Calculated properties

Pb1 S6 Sn1 Sr4 (space group No. 5) / BLYP (remark: doubtful: it includes the strain energy of another functional's geometry) / energy relative to the composition-weighted average of Sr2SnS3 and Sr2PbS3 in their C2/c forms: 0.012 meV atom⁻¹